Computed values

When cubic diamond (C) (uniaxial strain ∥ [111]: +2.4%, transverse dimensions constant) is calculated with DFT (LDA), the min. optical phonon freq. at Γ (imag. as negative) is 1246 cm^-1, the direction-averaged optical dielectric constant is 5.814, the orientationally averaged refractive index in the long-wavelength limit is 2.411 and the refractive index difference ne − no is 0.060. As measured, unstrained C (diamond, Fd-3m) has an electronic permittivity of 5.66 (square of refractive index) and a refractive index of 2.42 (average index). As measured, unstrained C (graphite, P63/mmc) has a size of the birefringence of 0.5 (single crystal). When L12 CrPt3 (Pm-3m) (+0.75% biaxial strain in the (110) plane) is calculated with PET-OMat-S (machine-learned potential), the min. optical phonon freq. at Γ (imag. as negative) is 107.3 cm^-1. When GaY3Se2 (Immm, #71) is calculated with HSE03, the min. optical phonon freq. at Γ (imag. as negative) is 90.29 cm^-1. We ran DFT-r2SCAN on HfSiC2 (P6_3mc, #186) and found that its min. optical phonon freq. at Γ (imag. as negative) is 51.27 cm^-1. We ran PET-OMat-S (machine-learned potential) on In4GaP4As (I-4m2) (at 2 GPa) and found that its min. optical phonon freq. at Γ (imag. as negative) is 45.58 cm^-1. When IrSrAs (P6_3/mmc, #194) is calculated with PET-OMat-S (machine-learned potential), the min. optical phonon freq. at Γ (imag. as negative) is 47.95 cm^-1. We ran DFT-HSE06 on Sn2YZn (P4/mmm, #123) and found that its min. optical phonon freq. at Γ (imag. as negative) is 76.77 cm^-1. When inverse Heusler SnRuMn2 ((111)-plane biaxial strain: -1.5%, cell clamped out of plane) is calculated with DFT-PBEsol (remark: doubtful), the min. optical phonon freq. at Γ (imag. as negative) is 210.4 cm^-1.